{"formula": "orthorhombic Ti2ScO4N", "sg": "Cmcm", "xc": "r2SCAN meta-GGA", "shear modulus G [GPa]": 82.2, "Young modulus [GPa]": 216}
{"formula": "YAu8Sc7S16", "sg": "R-3m", "xc": "r²SCANh", "enthalpy of formation [eV per atom]": -1.45}
{"formula": "rhombohedral Mo3Y2O12", "sg": "R-3c", "xc": "r2SCAN meta-GGA", "total magnetic moment per atom [μB/atom]": 0.00}
{"formula": "monoclinic CsSbAs", "sg": "C2/m", "case": "temperature: 300", "xc": "Boltzmann equation in r²SCAN+rVV10", "average lattice thermal conductivity at 300 K (r2SCAN+rVV10) [W/m-K]": 0.90, "lowest directional κ_L at 300 K (r2SCAN, phonon BTE) [W/m-K]": 0.44, "ratio of κ_L in the most conductive direction to that in the least conductive at 300 K (Boltzmann transport, r²SCAN)": 3.42, "average phonon linewidth-to-frequency ratio at 300 K from the Boltzmann transport equation with r2SCAN [%]": 3.27, "coherence fraction κ_C/(κ_P + κ_C) at 300 K from r2SCAN BTE calculations [%]": 8.26}
{"formula": "monoclinic Ta4Cu2O11", "sg": "C2/c", "case": "temperature: 300", "xc": "HSE06 hybrid DFT", "average lattice thermal conductivity without isotope scattering at 300 K from the Boltzmann transport equation using HSE06 [W/m-K]": 2.56, "HSE06-BTE ratio of four-phonon to total scattering for heat-conducting modes at T = 300 K [%]": 15.0, "mean free path above which phonons carry half of the heat at 300 K (Boltzmann transport, HSE06) [nm]": 6.8}
{"formula": "rhombohedral Pd3Te4", "sg": "R-3m", "xc": "r²SCAN+rVV10", "total magnetic moment per atom [μB/atom]": 0.00}
{"formula": "cubic Ca2Sr3Ge", "sg": "P4132", "xc": "r2SCAN meta-GGA", "remark": "the magnetic order is undecided", "total magnetic moment per atom [μB/atom]": 0.17}
{"formula": "orthorhombic V3Mg3BaTlO12", "sg": "Imma", "xc": "an optimally tuned hybrid (PBE-based)", "tuned SR EXX fraction [%]": 21.5, "⟨r²⟩ − ⟨r⟩² of the Wannier function used for tuning [Å²]": 1.93}